Computed values

r2SCAN on PBEsol geometries run on NiAl [Pm-3m, No. 221], tin atoms randomly occupying aluminum lattice sites, Al-site fraction 12%, overall site fraction 6.1/100 finished: approximate percentage of the projected density of states at E_F on Ni atoms = 88 %, approximate percentage of the projected density of states at E_F on Al atoms = 8 %, approximate percentage of the projected density of states at E_F on Sn atoms = 4 %
r2SCAN on PBEsol geometries run on CuAl2 [I4/mcm, No. 140], molybdenum atoms randomly occupying aluminum lattice sites, Al-site fraction 9%, overall site fraction 6.2/100 finished: approximate percentage of the projected density of states at E_F on Cu atoms = 38 %, approximate percentage of the projected density of states at E_F on Al atoms = 24 %, approximate percentage of the projected density of states at E_F on Mo atoms = 38 %